Computed values

C$_{16}$H$_{6}$N$_{4}$O$_{4}$ [P2$_{1}$, #4] by rVV10 (remark: without LO-TO splitting) -> top zone-centre optical mode 3191 cm⁻¹
Sr$_{2}$TiNbO$_{6}$ [C2/m, #12] by DFT-PBEsol (remark: without LO-TO splitting) -> top zone-centre optical mode 782 cm⁻¹
TiNiC$_{2}$ [P4/nmm, #129] by PET-OMat-S (machine-learned potential) (remark: without LO-TO splitting) -> top zone-centre optical mode 1294 cm⁻¹
SnTiSe$_{4}$ [P$\bar{4}$2c, #112] by SevenNet-l3i5 (machine-learned potential) (remark: without LO-TO splitting) -> top zone-centre optical mode 327 cm⁻¹
Ca$_{4}$P$_{2}$BrI [R$\bar{3}$m, #166] by PET-MAD-S 1.6 (machine-learned potential) (remark: without LO-TO splitting) -> top zone-centre optical mode 311 cm⁻¹
CoAuSn [I4/mmm] by MACE-MPA-0 (machine-learned potential) (remark: without LO-TO splitting) -> top zone-centre optical mode 184 cm⁻¹
NbMoTi$_{2}$O$_{8}$ [C222, #21] by MACE-MPA-0 (machine-learned potential) (remark: without LO-TO splitting) -> top zone-centre optical mode 778 cm⁻¹
RbScHf$_{2}$O$_{6}$ [P4/mmm, #123], in the unit cell of RbAlHf$_{2}$O$_{6}$ by DFT-PBEsol (remark: without LO-TO splitting) -> top zone-centre optical mode 758 cm⁻¹